Computed values

With r²SCAN+rVV10, we obtain for CoRhBi (P4/nmm, No. 129) a mean atomic volume of 17.4 Å³ per atom.